formula; case; method; remark; result
4H-SiC (P63mc) with In on 2.78% of the C sites (1.3×10²¹ cm⁻³); periodic array of neutral dopants, site beside 4 Si (hexagonal), at the undoped r2SCAN lattice, site symmetry 3m, no spin-orbit coupling; TASK on r²SCAN geometries; "not checked against measurements; another form is close in energy, and other methods may prefer it"; "calculated mean energy of the lowest minority-spin impurity band in the gap (above the valence band edge) 1.35 eV; calculated bottom of the lowest minority-spin impurity band in the gap (above the valence band edge) 1.24 eV; calculated top of the lowest minority-spin impurity band in the gap (above the valence band edge) 1.43 eV; occupancy of the lowest minority-spin impurity band in the band gap 100 %; share on In of the lowest minority-spin impurity band in the gap 32 %; proportion of the lowest in-gap impurity band localised on the neighbours of In (minority spin) 26 %"
4H-SiC (P63mc) with Bi on 6.25% of the C sites (3.0×10²¹ cm⁻³); periodic array of neutral dopants, site beside 4 Si (hexagonal), at the undoped r2SCAN lattice, site symmetry 3m, no spin-orbit coupling; TASK on r²SCAN geometries; "not checked against measurements; another form is close in energy, and other methods may prefer it; the valence band edge is ill-defined"; "calculated mean energy of the lowest minority-spin impurity band in the gap (above the valence band edge) 0.41 eV; calculated bottom of the lowest minority-spin impurity band in the gap (above the valence band edge) 0.01 eV; calculated top of the lowest minority-spin impurity band in the gap (above the valence band edge) 0.93 eV; occupancy of the lowest minority-spin impurity band in the band gap 100 %; share on Bi of the lowest minority-spin impurity band in the gap 31 %; proportion of the lowest in-gap impurity band localised on the neighbours of Bi (minority spin) 18 %"